Within DFT-LDA, Ag1 Al1 Mg2 Se4 in I-42m ((001) plane strained biaxially by +1.6%) is found to have an energy relative to the unstrained cell of 1.866 meV/atom and a mean in-plane stress, positive in tension of 0.768 GPa.

Within vdW-DF-cx, strontium selenate in I4<sub>1</sub>/a (under biaxial strain of -2.25% in the (001) plane, other dimensions fixed) is found to have an energy relative to the unstrained cell of 8.957 meV/atom and a mean in-plane stress, positive in tension of -4.806 GPa.

lanthanum indium oxide in P6<sub>3</sub>/mmc (-2% [11-20] uniaxial strain) was studied in r2SCAN+SOC, where its energy relative to the unstrained cell equals 2.710 meV/atom and its uniaxial stress, positive in tension equals -2.762 GPa.

Al2 N4 Sc1 Y1 in P2/m ((001) plane strained biaxially by +1.2%) was studied in DFT (r2SCAN), where its energy relative to the unstrained cell equals 4.730 meV/atom and its mean in-plane stress, positive in tension equals 6.087 GPa.

SrCa4CdSe6 in C2/m (-1.2% biaxial strain in the (010) plane) was studied in DFT (r2SCAN), where its energy relative to the unstrained cell equals 2.513 meV/atom and its mean in-plane stress, positive in tension equals -1.289 GPa.

Within DFT (r2SCAN), cinnabar-type mercury(II) telluride ((11-20) plane strained biaxially by -2%) is found to have an energy relative to the unstrained cell of 3.261 meV/atom and a mean in-plane stress, positive in tension of -0.850 GPa.

Within DFT (PBEsol), Be3 Se4 Zn1 in P-43m ((110) plane strained biaxially by +0.5%) is found to have an energy relative to the unstrained cell of 0.361 meV/atom and a mean in-plane stress, positive in tension of 0.791 GPa.

tetradymite (Bi2Te2S) in R-3m (-1% uniaxial strain along [11-20]) was studied in r2SCAN+rVV10, where its energy relative to the unstrained cell equals 0.631 meV/atom and its uniaxial stress, positive in tension equals -0.629 GPa.

Within DFT-LDA, cubic cadmium(II) sulfide in F-43m (+1% [001] uniaxial strain) is found to have an energy relative to the unstrained cell of 0.227 meV/atom and a uniaxial stress, positive in tension of 0.301 GPa.

Within DFT (r2SCAN), elpasolite K<sub>2</sub>LiAlH<sub>6</sub> ((001) plane strained biaxially by +1.6%) is found to have an energy relative to the unstrained cell of 1.010 meV/atom and a mean in-plane stress, positive in tension of 0.838 GPa.

Within GFN1-xTB (tight binding), As5 B1 Ga4 in I-4m2 ([100] axis strained by +2%, remaining dimensions unchanged) is found to have an energy relative to the unstrained cell of 3.141 meV/atom and a uniaxial stress, positive in tension of 2.274 GPa.

CdI2-type SiS2 in P-3m1 (+1% uniaxial strain along [11-20], other dimensions held) was studied in PBEsol+D3(BJ), where its energy relative to the unstrained cell equals 1.141 meV/atom and its uniaxial stress, positive in tension equals 2.114 GPa.

Within DFT (PBEsol), fluorite-type strontium dichloride in Fm-3m (under biaxial strain of +2.4% in the (111) plane, other dimensions fixed) is found to have an energy relative to the unstrained cell of 6.961 meV/atom and a mean in-plane stress, positive in tension of 1.763 GPa.

Cd1 Mg2 O3 in P-3m1 ((10-10) plane strained biaxially by -0.8%) was studied in DFT (r2SCAN), where its energy relative to the unstrained cell equals 1.562 meV/atom and its mean in-plane stress, positive in tension equals -2.741 GPa.

ordered In<sub>0.75</sub>Al<sub>0.25</sub>As<sub>0.5</sub>Sb<sub>0.5</sub> in Pmm2 (+3% [010] uniaxial strain) was studied in GAM, where its energy relative to the unstrained cell equals 5.471 meV/atom and its uniaxial stress, positive in tension equals 1.780 GPa.

Ag2 Mg1 S4 Sn1 in P-42m ((001) plane strained biaxially by -2%) was studied in DFT (r2SCAN), where its energy relative to the unstrained cell equals 3.124 meV/atom and its mean in-plane stress, positive in tension equals -1.062 GPa.

rhombohedral molybdenum(IV) sulfide ([11-20] axis strained by +3%, remaining dimensions unchanged) was studied in DFT-LDA, where its energy relative to the unstrained cell equals 10.36 meV/atom and its uniaxial stress, positive in tension equals 6.527 GPa.

Within DFT (r2SCAN), rhombohedral barium titanium oxide in R3m (+2.25% [11-20] uniaxial strain) is found to have an energy relative to the unstrained cell of 2.510 meV/atom and a uniaxial stress, positive in tension of 3.200 GPa.

S5 Se1 Sn2 Zr1 in P3m1 ((0001) plane strained biaxially by +1.6%) was studied in rVV10, where its energy relative to the unstrained cell equals 4.982 meV/atom and its mean in-plane stress, positive in tension equals 2.026 GPa.

δ-Sb<sub>2</sub>Te (under biaxial strain of +3% in the (0001) plane, other dimensions fixed) was studied in HSE06+D3(BJ), where its energy relative to the unstrained cell equals 20.00 meV/atom and its mean in-plane stress, positive in tension equals 3.428 GPa.

h-boron nitride ((0001) plane strained biaxially by -1.2%) was studied in GFN1-xTB (tight binding), where its energy relative to the unstrained cell equals 9.267 meV/atom and its mean in-plane stress, positive in tension equals -13.66 GPa.

Within EAM (force field), Mg1 Pt5 in Cmmm (-0.75% [100] uniaxial strain) is found to have an energy relative to the unstrained cell of 0.279 meV/atom and a uniaxial stress, positive in tension of -0.776 GPa.

ordered In<sub>0.5</sub>Ga<sub>0.5</sub>S<sub>0.5</sub>Se<sub>0.5</sub> in R3m ((0001) plane strained biaxially by -1%) was studied in rev-vdW-DF2, where its energy relative to the unstrained cell equals 1.717 meV/atom and its mean in-plane stress, positive in tension equals -0.957 GPa.

K2 O5 S2 in P2<sub>1</sub>/m ((001) plane strained biaxially by -2.25%) was studied in PET-MAD-S 1.6+D3(BJ) (machine-learned potential), where its energy relative to the unstrained cell equals 3.656 meV/atom and its mean in-plane stress, positive in tension equals -1.494 GPa.

Within PET-OMat-S (machine-learned potential), Sr2FeO2F2 in I4/mmm (-2.4% uniaxial strain along [110]) is found to have an energy relative to the unstrained cell of 4.704 meV/atom and a uniaxial stress, positive in tension of -4.092 GPa.

Within MACE-MPA-0 (machine-learned potential), beta-elemental tin ((100) plane strained biaxially by +0.8%) is found to have an energy relative to the unstrained cell of 0.706 meV/atom and a mean in-plane stress, positive in tension of 0.479 GPa.

Cu2HgTiSSe3 in Cm (+1.5% shear strain between [001] and [010]) was studied in r2SCAN+SOC, where its energy relative to the unstrained cell equals 0.268 meV/atom and its shear stress equals 0.255 GPa.

NiAs-type BaO in P63/mmc (-1% biaxial strain in the (10-10) plane) was studied in vdW-DF2, where its energy relative to the unstrained cell equals 1.912 meV/atom and its mean in-plane stress, positive in tension equals -1.282 GPa.

Within optPBE-vdW, Pt1 S1 Se1 in C2/m (under biaxial strain of +2.4% in the (100) plane, other dimensions fixed) is found to have an energy relative to the unstrained cell of 13.59 meV/atom and a mean in-plane stress, positive in tension of 3.946 GPa.

Within rVV10, As2Se3 in C2/m (-1.5% uniaxial strain along [010]) is found to have an energy relative to the unstrained cell of 1.414 meV/atom and a uniaxial stress, positive in tension of -1.222 GPa.

3R-WS2 in R3m (+2.4% biaxial strain in the (0001) plane) was studied in GFN1-xTB (tight binding) (remark: doubtful: it relaxed to a cell whose proportions differ from the given one's by over 8%), where its energy relative to the unstrained cell equals 14.07 meV/atom and its mean in-plane stress, positive in tension equals 5.322 GPa.

Within DFT (r2SCAN), Na3LiSr2O4 in Cm (-1% biaxial strain in the (100) plane) is found to have an energy relative to the unstrained cell of 1.230 meV/atom and a mean in-plane stress, positive in tension of -1.374 GPa.